When Sr₄Al₆O₁₂Te sodalite is calculated with r²SCAN, the density is 3.33 g/cm³, the energy above competing phases is -14 meV/atom and the cohesive energy is 6.06 eV/atom. When the CrB₄(101) (Pnnm)/BaCO₃(101) (Pnma) interface is calculated with r2SCAN+rVV10 with HSE06 band edges (remark: this method failed a lab check: a barrier's change between two metals on one substrate), the electron barrier is 2.86 eV and the hole barrier is 3.40 eV. We ran r2SCAN+rVV10 with HSE06 band edges on the Pt₆Si₅(001) (P2₁/m)/B₆As(01-12) (R-3m) interface (remark: this method failed a lab check: a barrier's change between two metals on one substrate) and found that its electron barrier is 1.56 eV and its hole barrier is 1.84 eV. We ran r2SCAN+rVV10 with HSE06 band edges on the AlInAs₂(100) (P-4m2) [zincblende (110)]/RbDyS₂(10-14) (R-3m) interface (remark: 4f levels left out) and found that its valence offset (film less substrate) is 1.37 eV and its conduction offset (film less substrate) is -0.372 eV. We ran r2SCAN+rVV10 with HSE06 band edges on I-42m Zr3GeO8(001) on C2/c BiVO4(010) and found that its valence offset (film less substrate) is -0.911 eV and its conduction offset (film less substrate) is 1.67 eV. When the (001) surface of Y2Hf2O5Se2 (I4/mmm) is calculated with DD-RSH-CAM, as a correction to r2SCAN+rVV10, the ionisation energy by DD-RSH-CAM is 6.80 eV and the electron affinity by DD-RSH-CAM is 3.24 eV. We ran r2SCAN+rVV10 on a GeTe(110) (Fm-3m)/Cu₂GeS₃(010) (Cc) junction and found that its work of separation is 0.410 J/m², its shortest distance across is 2.42 Å and its interface dipole is -0.300 eV. We ran r2SCAN+rVV10 on a LaRh₂(110) (Fd-3m)/SrHg(110) (Pm-3m) junction and found that its work of separation is 2.26 J/m², its shortest distance across is 2.66 Å and its contact potential is 1.05 eV.